Calculated properties

Crystal	Symmetry	Case	Theory	Result
Y<sub>2</sub>Re<sub>4</sub>SiGeC<sub>2</sub>	Amm2	-	PET-OMat-S (machine-learned potential)	volume 16.0 Å³/atom
ordered Mg<sub>0.75</sub>Zn<sub>0.25</sub>O	Cmmm	-1.6% uniaxial strain along [010]	WC	computed E<sub>g</sub> (direct) 3.148 eV
LuAgSe<sub>2</sub>	P2<sub>1</sub>2<sub>1</sub>2<sub>1</sub>	-1.2% uniaxial strain along [100]	r2SCAN	volume 23.8 Å³/atom
K2NiF4-type Sr<sub>2</sub>MnO<sub>4</sub>	-	-1% uniaxial strain along [110]	r2SCAN	mean ε<sub>trans</sub> 0.224 %